DFT results

## monoclinic MoWS₆ (space group #12)
PET-MAD-S 1.6 (machine-learned potential) results
remark: doubtful: the cell and its end members may not have kept one structure
enthalpy of mixing ΔH_mix from the Imma end members MoS₃ and WS₃: -0.583 meV atom⁻¹